DFT results

K2Na2Pb2P3N (Fmm2) was studied in PET-MAD-S 1.6 (machine-learned potential), where its formation energy per atom equals 0.0 eV per atom. Within DFT (PBE), Ta3VNb2N6 (P31m, no. 157) is found to have a formation energy per atom of -1.4 eV per atom. Hf3Zr3N4O6 (Cm, no. 8) was studied in DFT (PBE), where its formation energy per atom equals -2.7 eV per atom. Within DFT (PBE), ordered Sn0.5Si0.5O2 (I-4, no. 82) is found to have a formation energy per atom of -2.0 eV per atom. Within DFT (PBEsol), ScInO3 (R-3, no. 148) (remark: doubtful: it includes the strain energy of another functional's geometry) is found to have a formation energy per atom of -2.6 eV per atom. Within r2SCAN meta-GGA, SrBiO2Br (Cmcm) (remark: doubtful: it includes the strain energy of another functional's geometry) is found to have a formation energy per atom of -2.2 eV per atom. In2GaAlP4 (Amm2, no. 38) was studied in PW91 (remark: doubtful: it includes the strain energy of another functional's geometry), where its formation energy per atom equals -0.4 eV per atom. Cd3Zn3Se3Te2S (Cm, no. 8) was studied in DFT (PBEsol), where its formation energy per atom equals -0.5 eV per atom. BaSrPb2S4O16 (Pm) was studied in DFT (PBE), where its formation energy per atom equals -1.9 eV per atom. Within SevenNet-0+D3(BJ) (machine-learned potential), WMoS2Se2 (P-6m2) is found to have a formation energy per atom of -0.8 eV per atom. AlNbO4 (Pbcn, no. 60) was studied in MACE-MPA-0 (machine-learned potential), where its formation energy per atom equals -2.9 eV per atom. Cr2MoB12 (Immm, no. 71) was studied in SevenNet-0 (machine-learned potential), where its formation energy per atom equals -0.3 eV per atom.